Simulation summary

With HSE06 on r²SCAN geometries, we obtain for an In atom (bonded to 5 O; to 6 O without the defect; 2.73 Å from the defect) at interstitial H (charge +1; as a hydroxyl; nearest metals Ga at 2.5 Å, In at 2.6 Å, In at 2.7 Å, In at 2.9 Å and Ga at 2.9 Å) in InGaZnO4 in the amorphous state (remark: such values missed their lab check, which had only other elements; a learned potential made the glass; includes a lasting rearrangement of the glass) a nuclear quadrupole interaction constant C_Q(¹¹⁵In) of 118 MHz.